{"formula": "bare tungsten(110)", "case": "reaction SiH3(NSi2H6) → Si3NH7* + H* + H* (in which further bonds part too), 1.13 nm² surface unit cell", "xc": "RPBE//r²SCAN+rVV10", "remark": "not checked against measurements; other bonds change too; the path is probably at a poor site", "final-state energy with products adsorbed, relative to reactants at infinite separation [eV]": -3.68}
{"formula": "bare Ru(0001)", "case": "reaction C6H6 → C6H5* + H* (by C-H scission), 1.01 nm² cell", "xc": "rev-vdW-DF2//r²SCAN+rVV10", "remark": "not checked against measurements", "final-state energy with products adsorbed, relative to reactants at infinite separation [eV]": -2.05}